Calculated properties

interstitial B at the coincidence interface of tetragonal MoSi2(110) with two sheets of graphene, most stable interstitial site, one solute atom per 0.71 nm², matched at 4:13 surface cells, rotated by 13.9°, graphene strained by 2.1% and 1.8% | r2SCAN+rVV10 (remark: not checked against measurements; an idealized interface, with no sites tried inside the graphene) | ΔE for moving the solute from an interstitial site in bulk MoSi₂ to the segregation site (negative = downhill): -1.46 eV